1. Bi<sub>2</sub>TiO<sub>5</sub> (space group Cmc2<sub>1</sub>, #36): DD-r2SCANH with spin-orbit coupling calculated band gap 4.20 eV
2. MnNi<sub>6</sub>Ge (space group P4/mmm, #123): GGA-PBEsol mean spin polarisation of the phonon-limited current 77 %, phonon-limited current spin polarization P, maximized over direction 77 %, magnitude of the mean phonon-limited current spin polarization 77 %, ρ<sub>el</sub>-ph (T = 300 K, lowest-resistivity direction) 8.97 μΩ-cm
3. SrLaBi (space group I4/mmm): r²SCAN bulk modulus K 35 GPa
4. Au<sub>2</sub>ZnGa<sub>2</sub> (space group P6<sub>3</sub>/mmc, #194): r²SCAN density 10.71 g/cc, energy above the convex hull of competing phases 37 meV atom⁻¹, atomisation energy per atom 2.99 eV/atom, D(E<sub>F</sub>) 0.32 per eV per atom
5. Sr<sub>2</sub>CaAlO<sub>4</sub>F (space group Fmmm, #69): a fit to the RPA's screening (on r2SCAN's bands) inverse screening radius 1.43 Å⁻¹
6. TaVO<sub>4</sub> (space group I4<sub>1</sub>md, #109): r2SCAN+U bulk modulus K 231 GPa
7. CdGeTeO6 (space group P312): r²SCAN high-frequency dielectric constant ε<sub>∞</sub> (r2SCAN) 3.76
8. La<sub>4</sub>IrO<sub>7</sub> (space group C2/m, #12): r²SCAN volume 15.5 Å³/atom
9. Ba3Ge2Sb4 (space group P21/c): DD-r2SCANH with spin-orbit coupling smallest vertical gap relative to the band gap E<sub>g</sub>, both from DD-r2SCANH 0.08 eV
10. Ti<sub>4</sub>CN (space group P2<sub>1</sub>/c, #14), (100) surface: r²SCAN surface energy 2.81 J/m2
11. Hg2CdTe2S (space group Cmc21), temperature: 300: HSE BTE-calculated κ<sub>latt</sub> in the direction of easiest heat flow at 300 K (DFT-HSE06) 1.09 W/m-K, average lattice thermal conductivity without isotope scattering at 300 K from the Boltzmann transport equation using HSE06 0.97 W/m-K, 4ph share of the total scattering rate of heat-carrying phonons at 300 K (HSE06 phonon BTE) 32.9 %, HSE06 BTE mean free path Λ<sub>50</sub> at 50% thermal conductivity accumulation at 300 K 72.0 nm, lattice thermal conductivity along the a axis at 300 K from the Boltzmann transport equation with HSE06 0.94 W/m-K, κ<sub>L</sub> along b at 300 K (BTE, HSE06) 0.88 W/m-K
12. Ca<sub>3</sub>Ni<sub>4</sub>B<sub>4</sub>N<sub>3</sub> (space group I4/mmm, #139): r²SCAN volume 11.1 Å³/atom